Simulation summary

Li3PS2Se2 [P-42m, #111], Cmm2 site ordering, fraction of unlike pairs = 57% by r2SCAN+SOC (remark: doubtful: it includes the strain energy of another functional's geometry) -> relative energy E_rel (reference: Fmm2 ordering) -20.76 meV atom⁻¹
Mg6As2BiSb [C2] by GGA-PBE -> relative energy E_rel (reference: Fmm2 ordering) -14.78 meV atom⁻¹